tetragonal Mo-Mn-Ni compound MoMnNi2 (P4/mmm) by SevenNet-0 (machine-learned potential) (remark: not the ground state; doubtful: it relaxed to a cell whose proportions differ from the given one's by over 8%) => lowest optical-branch frequency at the BZ center (negative for an imaginary mode) 133.4 cm⁻¹
cubic GeTiO3 by PBE => lowest optical-branch frequency at the BZ center (negative for an imaginary mode) -239.9 cm⁻¹
monoclinic BaNaAgSnSe4 (C2), at p = 1 GPa by PBE => lowest optical-branch frequency at the BZ center (negative for an imaginary mode) 29.85 cm⁻¹
trigonal InAlNSb (P3m1), +2% strain along [0001], no Poisson relaxation by PET-OMat-S (machine-learned potential) => lowest optical-branch frequency at the BZ center (negative for an imaginary mode) 57.12 cm⁻¹
monoclinic CoGeTe2 (C2/m) by MACE-MPA-0 (machine-learned potential) => lowest optical-branch frequency at the BZ center (negative for an imaginary mode) 54.30 cm⁻¹
rhombohedral ordered PbS0.5Se0.5 (R-3m), +1.5% (0001) biaxial strain by PET-MAD-S 1.6 (machine-learned potential) => lowest optical-branch frequency at the BZ center (negative for an imaginary mode) 40.82 cm⁻¹
tetragonal strontium hafnate by PBE (remark: doubtful) => lowest optical-branch frequency at the BZ center (negative for an imaginary mode) -81.48 cm⁻¹
tetragonal Tl5Sb4Bi (I-4m2) by PET-OMAD-S (machine-learned potential) => lowest optical-branch frequency at the BZ center (negative for an imaginary mode) 20.91 cm⁻¹
GeSi7 (Pmm2) by r2SCAN => lowest optical-branch frequency at the BZ center (negative for an imaginary mode) 116.6 cm⁻¹
CaF2-type nickel disilicide, +1% (111) biaxial strain by GFN1-xTB (tight binding) => lowest optical-branch frequency at the BZ center (negative for an imaginary mode) 169.2 cm⁻¹
rhombohedral CuCrS2 (copper chromium disulfide) (R3m) by PBEsol => lowest optical-branch frequency at the BZ center (negative for an imaginary mode) 90.64 cm⁻¹
YHF (F-43m), at 4 GPa by LDA (remark: doubtful) => lowest optical-branch frequency at the BZ center (negative for an imaginary mode) 349.4 cm⁻¹
tetragonal lead tin telluride (PbSnTe2) (P4/mmm), +1.5% strain along [100], no Poisson relaxation by vdW-DF => lowest optical-branch frequency at the BZ center (negative for an imaginary mode) -66.97 cm⁻¹
tetragonal Li4AsH (I4_1/a) by r2SCAN+D4 => lowest optical-branch frequency at the BZ center (negative for an imaginary mode) 90.26 cm⁻¹, mean high-frequency relative permittivity 6.082, n_avg (long-wavelength limit, mean over directions) 2.466
orthorhombic hafnium vanadium oxide (HfVO4) (P2_12_12) by PET-OMat-S (machine-learned potential) => lowest optical-branch frequency at the BZ center (negative for an imaginary mode) -419.2 cm⁻¹
KI (potassium iodide), two-dimensional crystal by PBEsol => lowest optical-branch frequency at the BZ center (negative for an imaginary mode) 23.99 cm⁻¹
tetragonal potassium cadmium antimonide (KCdSb) (P4/nmm), uniaxially strained by +1.5% along [110] by PBEsol (remark: doubtful) => lowest optical-branch frequency at the BZ center (negative for an imaginary mode) 34.66 cm⁻¹
orthorhombic barium lead zirconium oxide (BaPbZr2O6) (Pmm2) by PBEsol => lowest optical-branch frequency at the BZ center (negative for an imaginary mode) 43.34 cm⁻¹
hcp Fe (P63/mmc) by EAM (force field) => lowest optical-branch frequency at the BZ center (negative for an imaginary mode) 99.50 cm⁻¹
Mg7La (P4/mmm), +1% biaxial strain in the (001) plane by PBEsol => lowest optical-branch frequency at the BZ center (negative for an imaginary mode) 62.33 cm⁻¹
GaBP2 (P-6m2) by rVV10 => lowest optical-branch frequency at the BZ center (negative for an imaginary mode) -204.6 cm⁻¹
211 MAX phase Nb2CAl by PBEsol => lowest optical-branch frequency at the BZ center (negative for an imaginary mode) 84.16 cm⁻¹
tetragonal Ir-Cu-Al compound IrCuAl2 (P4/mmm), -2% (100) biaxial strain by PET-OMat-S (machine-learned potential) => lowest optical-branch frequency at the BZ center (negative for an imaginary mode) 115.8 cm⁻¹
rock salt lithium chloride, +2% (001) biaxial strain by r2SCAN => lowest optical-branch frequency at the BZ center (negative for an imaginary mode) 144.8 cm⁻¹, mean high-frequency relative permittivity 2.794, n_avg (long-wavelength limit, mean over directions) 1.672, optical birefringence (extraordinary minus ordinary) -0.005 [lab value: unstrained LiCl (Fm-3m): electronic permittivity 2.75; unstrained LiCl (NaCl type, Fm-3m): refractive index 1.662 (at 589 nm, 291 K)]
delafossite ScAgO2 by PBEsol => lowest optical-branch frequency at the BZ center (negative for an imaginary mode) 96.27 cm⁻¹, mean high-frequency relative permittivity 6.084, n_avg (long-wavelength limit, mean over directions) 2.466, optical birefringence (extraordinary minus ordinary) -0.127
orthorhombic BN (boron nitride) (Fmm2), -2.4% (010) biaxial strain by LDA => lowest optical-branch frequency at the BZ center (negative for an imaginary mode) 705.5 cm⁻¹
tetragonal Fe-Co-Pd compound Fe2CoPd (P4/mmm) by SevenNet-l3i5 (machine-learned potential) (remark: doubtful: it relaxed to a cell whose proportions differ from the given one's by over 8%) => lowest optical-branch frequency at the BZ center (negative for an imaginary mode) -182.6 cm⁻¹
monoclinic ruthenium cobalt nickel boride (RuCoNi2B4) (Pm) by SevenNet-l3i5 (machine-learned potential) => lowest optical-branch frequency at the BZ center (negative for an imaginary mode) 116.3 cm⁻¹
rhombohedral ZnSiN2 (zinc silicon nitride) (R3m) by PBEsol => lowest optical-branch frequency at the BZ center (negative for an imaginary mode) 165.2 cm⁻¹
rock salt sodium bromide (Fm-3m), uniaxially strained by +2% along [001] by PBE => lowest optical-branch frequency at the BZ center (negative for an imaginary mode) 101.9 cm⁻¹, mean high-frequency relative permittivity 2.821, n_avg (long-wavelength limit, mean over directions) 1.679, optical birefringence (extraordinary minus ordinary) 0.000 [lab value: unstrained NaBr (Fm-3m): electronic permittivity 2.6 (table mostly at 300 K), refractive index 1.641 (at 589 nm, 298 K)]
BiVO3 (R3m) by SevenNet-0 (machine-learned potential) => lowest optical-branch frequency at the BZ center (negative for an imaginary mode) -41.71 cm⁻¹
hcp Re (P63/mmc) by PET-OMAD-S (machine-learned potential) => lowest optical-branch frequency at the BZ center (negative for an imaginary mode) 113.8 cm⁻¹